| Compound | Space group | Case | Theory | Remark | Result |
|---|---|---|---|---|---|
| a-In–Ga–Zn–O with cation ratio In:Ga:Zn = 2:1:2 | - | O atom (bonded to 2 In and 1 Ga; 3.51 Å from the defect) at interstitial H (charge +1; as a hydroxyl; nearest metals Ga at 2.3 Å, Ga at 2.5 Å, Zn at 2.7 Å, Ga at 3.3 Å and In at 3.3 Å) | r²SCAN | such values missed their lab check; a learned potential made the glass; includes a lasting rearrangement of the glass | quadrupole coupling C_Q of ¹⁷O 4.98 MHz; field-gradient asymmetry η 0.20 |
| freestanding ZrO2 membrane with (112) faces and 8 cation layers, derived from the tetragonal P42/nmc polymorph | - | Miller indices based on a 3.6 × 3.6 × 5.2 Å unit cell, each surface carrying 3 extra O in peroxide form per 37 Å² cell | r2SCAN on r2SCAN+rVV10 geometries | not checked against measurements | surface energy (mean of both faces, relative to the crystal and free O2 at 0 K) 2.12 J/m2; energy relative to the bulk monoclinic (P21/c) phase and free O2 at 0 K 691.1 meV per cation; energy of the crystal that it was cut from relative to the bulk monoclinic (P21/c) phase 79.8 meV per cation; energy change from the bare film (per O added as a peroxide, taking up O2, negative if favorable) 0.313 eV; magnitude of the difference between its faces' vacuum levels 0.00 eV |
| intermediate in the aqueous cleavage of the Si-N bond of Si(OH)3-NHBH2 (a cluster model of SiBN) by water | - | 3 further explicit waters, in pure water, associative path; at this point: adduct | B3LYP-D4/C-PCM | - | Si-N distance (bond to the leaving group) 1.858 Å |
| orthorhombic TiSi2 | Cmcm | random distribution of Si on the Ti sublattice, defect-to-lattice-site ratio 12.1:100, corresponding to 36% of the titanium positions | PBEsol | the lattice partly rebuilt itself on relaxing; not fully relaxed | density 3.67 g/cm³; volume change from the perfect crystal with as many sites (uncertain by 0.5 points or more) 4.9 % |
| bare Mo(110) | - | bis(tert-butylimido)bis(dimethylamido)molybdenum adsorbed on a full inhibitor layer of aniline (bound by aniline → C6H6N* + ½ H2; 2.6 per nm²), less one molecule per cell,, 1.54 nm² cell | transition-state theory on r2SCAN+rVV10 | not checked against measurements; with estimated vibrations | Arrhenius activation energy of molecular desorption (250 °C) 1.03 eV; log10 of the prefactor of molecular desorption in s⁻¹ (250 °C) 19.7; log10 of the rate constant of molecular desorption in s⁻¹ (150 °C) 7.4; log10 of the rate constant of molecular desorption in s⁻¹ (250 °C) 9.8; log10 of the rate constant of molecular desorption in s⁻¹ (350 °C) 11.3 |
| cubic GaAs | F-43m | Mg_Ga at the Ga core of the perfect 60° dislocation, Burgers vector 1/2⟨110⟩, line along ⟨110⟩, glide plane (111), core structure: glide set, with a 5/7 ring and a single period, one defect per 16.0 Å of line | HSE06 on r2SCAN geometries | not checked against measurements | most stable charge state (at the core, Fermi level at mid-gap) -1 e; most stable charge state (in the bulk, Fermi level at mid-gap) -1 e |
| germanium (100)-(2×1) surface, dimer dangling bonds each saturated by one H | - | reaction Ge-H* + MoO2Cl2 → Ge-Cl* + MoHO2Cl (ligand's swap with surface hydrogen), 1.28 nm² surface cell | HSE06-D3(BJ)//r2SCAN+rVV10 with a ωB97M-V cluster correction | not checked against measurements | activation barrier (from the adsorbed state) 0.93 eV; transition-state energy (relative to the separated reactants) 0.30 eV; reverse barrier (from the adsorbed products) 0.45 eV; overall barrier (largest rise from any state to a later one, desorption included) 1.10 eV |
| α-cristobalite SiO2(101) with 4.9 F per nm², after adsorbing 0.6 HF per nm² | - | reaction HF(g) → HF(surface, split or whole), 1.63 nm² cell | HSE06//r2SCAN+rVV10 | not checked against measurements; a rebuilt layer, which a real surface needn't reach | mean reaction energy (from zero up to this coverage) -0.31 eV |
| CN adsorbed on the Si-terminated NiSi2(111) surface | - | - | optB88-vdW//rev-vdW-DF2 | the same calculation in rev-vdW-DF2 missed its lab check | formation energy (against CH4(g), NH3(g) and H2(g)) 2.41 eV |
| amorphous HfO2 sandwiched between two W(110) electrodes | - | O atom (bonded to 1 W at 1.98 Å and 3 Hf at 2.16 to 2.55 Å; 2.2 Å into the amorphous HfO2 from the electrode's outer plane) in a stack | r2SCAN ΔSCF | atoms' shifts narrowly missed their lab check; one small model of the interface; the stack has a lower, rebuilt form; the oxide's binding energies are probably too high | core-level O 1s binding energy (from the Fermi level, calibrated to one measured line) 530.64 eV |
| the reaction CH3CO* → CH3* + CO* on Ru(0001) precovered with 13.8 O per nm² | - | 1.02 nm² cell | harmonic transition-state theory on rev-vdW-DF2 | this method missed its lab check on clean surfaces' barriers; the layer rearranges into a higher form than its reference, and a lower one may exist | log10 of the forward rate constant in s⁻¹ (200 °C) -0.3; log10 of the forward rate constant in s⁻¹ (300 °C) 2.0; log10 of the forward rate constant in s⁻¹ (400 °C) 3.5; log10 of the backward rate constant in s⁻¹ (300 °C, per site at unit coverages) 5.9 |
| neutral Br atom interacting with a neutral In atom in vacuum | - | lowest electronic state identified | scalar-relativistic r2SCAN | - | energy of the next electron configuration found above the lowest (0.9 Å apart) 0.98 eV |
| extra O atom at an interstitial site near the amorphous Al2O3/amorphous InGa3Zn2O8 interface | - | 0.9 Å into the amorphous InGa3Zn2O8 from interface 2, bonded to 1 Al + 1 Ga + 1 O at charge +2, bonded to 1 Ga + 1 In + 1 Zn at charge -2 | HSE06 | one site in one model; includes a wider rearrangement of the stack; the defect moves or rebonds away from this site; not converged with the cell's size; its depth differs with its charge; this method missed its lab check | effective correlation energy U (charge 0) 1.38 eV; effective correlation energy U (charge -1) -0.92 eV |
| Ru(tmm)(CO)3 adsorbed on Al-terminated RuAl(100) | - | tmm: trimethylenemethane | r2SCAN+rVV10//rev-vdW-DF2 | the same calculation in rev-vdW-DF2 missed its lab check | adsorption energy (negative if bound) -1.53 eV; formation energy (against Ru(s), CH4(g), H2O(g) and H2(g)) 10.01 eV |
| anatase (TiO2) | - | interstitial H atom complexed with an Al dopant on a Ti site, charge 0, C1 symmetry, atom: the defect's H, with 1 O as neighbours | r²SCAN | - | single-atom (Einstein) wavenumber (stiffest axis, with all other atoms held) 3477 cm-1; single-atom (Einstein) wavenumber (middle axis, with all other atoms held) 937 cm-1; single-atom (Einstein) wavenumber (softest axis, with all other atoms held) 734 cm-1 |
| clean W(110) | - | inhibitor layer of (diethylamino)trimethylsilane (bound by SiMe3(NEt2) → SiC7H18N* + ½ H2), 1.48 nm² supercell | rev-vdW-DF2//r2SCAN+rVV10 | r2SCAN+rVV10 missed its lab check on layers' densities and losses; its electronic state is in doubt | reaction energy per added molecule (from 2 to 2.7 per nm²) 0.36 eV |